DFT results

Y-Pd-Al compound Y3Pd3Al8 (space group Immm, orthorhombic)
functional: r2SCAN
Drude plasma energy ħΩ_p: 3.10 eV
rms band velocity at the Fermi level: 4.41 ×10⁵ m/s
ρλ: 24.2 ×10⁻¹⁶ Ω m²
lowest Drude plasma frequency: 2.66 eV
largest principal plasma frequency: 3.33 eV
ρ × λ (best axis): 21.0 ×10⁻¹⁶ Ω m²

Ag-Au-In compound AgAu2In2 (space group P4/mbm, tetragonal)
functional: r2SCAN
Drude plasma energy ħΩ_p: 7.06 eV
rms band velocity at the Fermi level: 11.5 ×10⁵ m/s
ρλ: 12.0 ×10⁻¹⁶ Ω m²
lowest Drude plasma frequency: 6.29 eV
largest principal plasma frequency: 8.38 eV
ρ × λ (best axis): 8.91 ×10⁻¹⁶ Ω m²

Zr-V-Fe compound ZrVFe (space group Imma, orthorhombic)
functional: r2SCAN
Drude plasma energy ħΩ_p: 3.79 eV
rms band velocity at the Fermi level: 3.57 ×10⁵ m/s
ρλ: 12.8 ×10⁻¹⁶ Ω m²
lowest Drude plasma frequency: 3.64 eV
largest principal plasma frequency: 3.92 eV
ρ × λ (best axis): 11.7 ×10⁻¹⁶ Ω m²

Sc7AsS5 (space group Cmcm, orthorhombic)
functional: r2SCAN
Drude plasma energy ħΩ_p: 2.31 eV
rms band velocity at the Fermi level: 2.76 ×10⁵ m/s
ρλ: 27.1 ×10⁻¹⁶ Ω m²
lowest Drude plasma frequency: 1.93 eV
largest principal plasma frequency: 2.54 eV
ρ × λ (best axis): 23.3 ×10⁻¹⁶ Ω m²

Ca-Mg-Ir-In compound Ca2MgIr2In3 (space group Cm, monoclinic)
functional: r2SCAN
Drude plasma energy ħΩ_p: 3.88 eV
rms band velocity at the Fermi level: 5.31 ×10⁵ m/s
ρλ: 18.9 ×10⁻¹⁶ Ω m²
lowest Drude plasma frequency: 1.79 eV
largest principal plasma frequency: 4.59 eV
ρ × λ (best axis): 12.3 ×10⁻¹⁶ Ω m²

La6Ge2PSe3 (space group C2/m, monoclinic)
functional: r2SCAN+rVV10
Drude plasma energy ħΩ_p: 2.69 eV
rms band velocity at the Fermi level: 5.99 ×10⁵ m/s
ρλ: 41.2 ×10⁻¹⁶ Ω m²
lowest Drude plasma frequency: 2.51 eV
largest principal plasma frequency: 2.81 eV
ρ × λ (best axis): 36.8 ×10⁻¹⁶ Ω m²

La-Pd-Al compound La4Pd3Al (space group Pmm2, orthorhombic)
functional: r2SCAN
Drude plasma energy ħΩ_p: 2.86 eV
rms band velocity at the Fermi level: 3.24 ×10⁵ m/s
ρλ: 21.3 ×10⁻¹⁶ Ω m²
lowest Drude plasma frequency: 2.02 eV
largest principal plasma frequency: 3.20 eV
ρ × λ (best axis): 17.1 ×10⁻¹⁶ Ω m²

Nb-W-Mo compound NbW2Mo8 (space group C2/m, monoclinic)
functional: r2SCAN
Drude plasma energy ħΩ_p: 6.83 eV
rms band velocity at the Fermi level: 7.87 ×10⁵ m/s
ρλ: 8.76 ×10⁻¹⁶ Ω m²
lowest Drude plasma frequency: 6.58 eV
largest principal plasma frequency: 7.09 eV
ρ × λ (best axis): 8.42 ×10⁻¹⁶ Ω m²

cobalt germanide (Co7Ge4) (space group P-6m2, hexagonal)
functional: r2SCAN
Drude plasma energy ħΩ_p: 2.46 eV
rms band velocity at the Fermi level: 2.11 ×10⁵ m/s
ρλ: 18.3 ×10⁻¹⁶ Ω m²
lowest Drude plasma frequency: 1.97 eV
largest principal plasma frequency: 2.67 eV
ρ × λ (best axis): 15.3 ×10⁻¹⁶ Ω m²

AgAu2Zn6 (space group C2/m)
functional: r2SCAN
Drude plasma energy ħΩ_p: 8.23 eV
rms band velocity at the Fermi level: 13.3 ×10⁵ m/s
ρλ: 10.0 ×10⁻¹⁶ Ω m²
lowest Drude plasma frequency: 7.74 eV
largest principal plasma frequency: 8.51 eV
ρ × λ (best axis): 9.23 ×10⁻¹⁶ Ω m²

La5AuSn2 (space group Pbam)
functional: r2SCAN
Drude plasma energy ħΩ_p: 1.53 eV
rms band velocity at the Fermi level: 2.26 ×10⁵ m/s
ρλ: 51.3 ×10⁻¹⁶ Ω m²
lowest Drude plasma frequency: 1.27 eV
largest principal plasma frequency: 1.92 eV
ρ × λ (best axis): 36.4 ×10⁻¹⁶ Ω m²

Hf4SnC3 (space group P63/mmc)
functional: r2SCAN
Drude plasma energy ħΩ_p: 4.24 eV
rms band velocity at the Fermi level: 6.29 ×10⁵ m/s
ρλ: 18.9 ×10⁻¹⁶ Ω m²
lowest Drude plasma frequency: 4.06 eV
largest principal plasma frequency: 4.32 eV
ρ × λ (best axis): 18.8 ×10⁻¹⁶ Ω m²

calcium gold germanide (Ca3Au7Ge4) (space group C2/m, monoclinic)
functional: r2SCAN
Drude plasma energy ħΩ_p: 3.66 eV
rms band velocity at the Fermi level: 5.70 ×10⁵ m/s
ρλ: 22.2 ×10⁻¹⁶ Ω m²
lowest Drude plasma frequency: 2.79 eV
largest principal plasma frequency: 4.75 eV
ρ × λ (best axis): 12.9 ×10⁻¹⁶ Ω m²

La-Mg-Al compound La3MgAl (space group Cmcm, orthorhombic)
functional: r2SCAN
Drude plasma energy ħΩ_p: 2.14 eV
rms band velocity at the Fermi level: 2.78 ×10⁵ m/s
ρλ: 31.8 ×10⁻¹⁶ Ω m²
lowest Drude plasma frequency: 1.18 eV
largest principal plasma frequency: 2.55 eV
ρ × λ (best axis): 23.1 ×10⁻¹⁶ Ω m²

ZrPtZn2 (space group Cmcm)
functional: r2SCAN
Drude plasma energy ħΩ_p: 4.03 eV
rms band velocity at the Fermi level: 4.23 ×10⁵ m/s
ρλ: 14.2 ×10⁻¹⁶ Ω m²
lowest Drude plasma frequency: 3.74 eV
largest principal plasma frequency: 4.24 eV
ρ × λ (best axis): 12.4 ×10⁻¹⁶ Ω m²

LaPtCuGe2 (space group I-4m2)
functional: r2SCAN
Drude plasma energy ħΩ_p: 5.20 eV
rms band velocity at the Fermi level: 7.36 ×10⁵ m/s
ρλ: 13.8 ×10⁻¹⁶ Ω m²
lowest Drude plasma frequency: 4.61 eV
largest principal plasma frequency: 6.21 eV
ρ × λ (best axis): 10.1 ×10⁻¹⁶ Ω m²

TiFeCuGa (space group F-43m)
functional: r2SCAN
Drude plasma energy ħΩ_p: 3.76 eV
rms band velocity at the Fermi level: 3.54 ×10⁵ m/s
ρλ: 13.2 ×10⁻¹⁶ Ω m²

Sc-Zn-Al compound Sc2Zn2Al (space group P4/mbm, tetragonal)
functional: r2SCAN
Drude plasma energy ħΩ_p: 4.11 eV
rms band velocity at the Fermi level: 4.33 ×10⁵ m/s
ρλ: 13.1 ×10⁻¹⁶ Ω m²
lowest Drude plasma frequency: 3.55 eV
largest principal plasma frequency: 5.05 eV
ρ × λ (best axis): 8.31 ×10⁻¹⁶ Ω m²

CsCl-type LiAg
functional: r2SCAN
Drude plasma energy ħΩ_p: 7.75 eV
rms band velocity at the Fermi level: 11.4 ×10⁵ m/s
ρλ: 9.70 ×10⁻¹⁶ Ω m²

SrCaMg2Ni (space group P4/mmm)
functional: r2SCAN
Drude plasma energy ħΩ_p: 3.74 eV
rms band velocity at the Fermi level: 5.13 ×10⁵ m/s
ρλ: 19.3 ×10⁻¹⁶ Ω m²
lowest Drude plasma frequency: 3.48 eV
largest principal plasma frequency: 4.22 eV
ρ × λ (best axis): 15.6 ×10⁻¹⁶ Ω m²

Ag-In compound Ag5In3 (space group Cmmm, orthorhombic)
functional: r2SCAN
Drude plasma energy ħΩ_p: 7.47 eV
rms band velocity at the Fermi level: 11.6 ×10⁵ m/s
ρλ: 10.8 ×10⁻¹⁶ Ω m²
lowest Drude plasma frequency: 7.05 eV
largest principal plasma frequency: 7.77 eV
ρ × λ (best axis): 10.2 ×10⁻¹⁶ Ω m²

Sr4Au2Zn (space group R-3m)
functional: r2SCAN
Drude plasma energy ħΩ_p: 3.18 eV
rms band velocity at the Fermi level: 3.73 ×10⁵ m/s
ρλ: 20.1 ×10⁻¹⁶ Ω m²
lowest Drude plasma frequency: 3.15 eV
largest principal plasma frequency: 3.25 eV
ρ × λ (best axis): 19.1 ×10⁻¹⁶ Ω m²

Pd4Al3 (space group R-3)
functional: r2SCAN
Drude plasma energy ħΩ_p: 5.87 eV
rms band velocity at the Fermi level: 7.22 ×10⁵ m/s
ρλ: 10.8 ×10⁻¹⁶ Ω m²
lowest Drude plasma frequency: 5.56 eV
largest principal plasma frequency: 6.02 eV
ρ × λ (best axis): 10.5 ×10⁻¹⁶ Ω m²

Au-Ga-Bi compound Au2GaBi2 (space group C2/m, monoclinic)
functional: r2SCAN
Drude plasma energy ħΩ_p: 5.08 eV
rms band velocity at the Fermi level: 7.53 ×10⁵ m/s
ρλ: 15.6 ×10⁻¹⁶ Ω m²
lowest Drude plasma frequency: 4.21 eV
largest principal plasma frequency: 6.33 eV
ρ × λ (best axis): 10.7 ×10⁻¹⁶ Ω m²

Mg-Rh-Au compound Mg6Rh5Au (space group Cmmm, orthorhombic)
functional: r2SCAN
Drude plasma energy ħΩ_p: 5.33 eV
rms band velocity at the Fermi level: 6.28 ×10⁵ m/s
ρλ: 11.7 ×10⁻¹⁶ Ω m²
lowest Drude plasma frequency: 4.94 eV
largest principal plasma frequency: 5.74 eV
ρ × λ (best axis): 10.5 ×10⁻¹⁶ Ω m²

In-Ga compound InGa2 (space group I4/mmm, tetragonal)
functional: r2SCAN
Drude plasma energy ħΩ_p: 10.71 eV
rms band velocity at the Fermi level: 15.5 ×10⁵ m/s
ρλ: 6.91 ×10⁻¹⁶ Ω m²
lowest Drude plasma frequency: 9.51 eV
largest principal plasma frequency: 11.26 eV
ρ × λ (best axis): 6.33 ×10⁻¹⁶ Ω m²

Rh-Ir-Pt compound Rh4Ir5Pt (space group C2/m, monoclinic)
functional: r2SCAN
Drude plasma energy ħΩ_p: 7.47 eV
rms band velocity at the Fermi level: 5.36 ×10⁵ m/s
ρλ: 5.07 ×10⁻¹⁶ Ω m²
lowest Drude plasma frequency: 6.69 eV
largest principal plasma frequency: 8.26 eV
ρ × λ (best axis): 4.11 ×10⁻¹⁶ Ω m²

Ni4Al3Si (space group R3)
functional: r2SCAN
Drude plasma energy ħΩ_p: 4.13 eV
rms band velocity at the Fermi level: 5.68 ×10⁵ m/s
ρλ: 17.0 ×10⁻¹⁶ Ω m²
lowest Drude plasma frequency: 4.05 eV
largest principal plasma frequency: 4.28 eV
ρ × λ (best axis): 15.6 ×10⁻¹⁶ Ω m²

calcium platinum copper germanide (Ca2PtCu4Ge3) (space group P-4m2, tetragonal)
functional: r2SCAN
Drude plasma energy ħΩ_p: 4.99 eV
rms band velocity at the Fermi level: 6.73 ×10⁵ m/s
ρλ: 14.0 ×10⁻¹⁶ Ω m²
lowest Drude plasma frequency: 2.20 eV
largest principal plasma frequency: 5.91 eV
ρ × λ (best axis): 10.1 ×10⁻¹⁶ Ω m²

Ni-Rh-Al compound Ni4RhAl5 (space group P4/mmm, tetragonal)
functional: r2SCAN
Drude plasma energy ħΩ_p: 5.78 eV
rms band velocity at the Fermi level: 6.41 ×10⁵ m/s
ρλ: 9.77 ×10⁻¹⁶ Ω m²
lowest Drude plasma frequency: 5.39 eV
largest principal plasma frequency: 5.96 eV
ρ × λ (best axis): 9.35 ×10⁻¹⁶ Ω m²

strontium copper zinc arsenide (Sr2Cu3ZnAs4) (space group P-4m2, tetragonal)
functional: r2SCAN
Drude plasma energy ħΩ_p: 4.41 eV
rms band velocity at the Fermi level: 10.1 ×10⁵ m/s
ρλ: 27.9 ×10⁻¹⁶ Ω m²
lowest Drude plasma frequency: 0.80 eV
largest principal plasma frequency: 5.37 eV
ρ × λ (best axis): 19.2 ×10⁻¹⁶ Ω m²

bismuth scandium tungsten oxide (BiSc2WO8) (space group Cmmm, orthorhombic)
functional: r2SCAN
Drude plasma energy ħΩ_p: 2.79 eV
rms band velocity at the Fermi level: 5.22 ×10⁵ m/s
ρλ: 35.0 ×10⁻¹⁶ Ω m²
lowest Drude plasma frequency: 0.15 eV
largest principal plasma frequency: 3.56 eV
ρ × λ (best axis): 23.2 ×10⁻¹⁶ Ω m²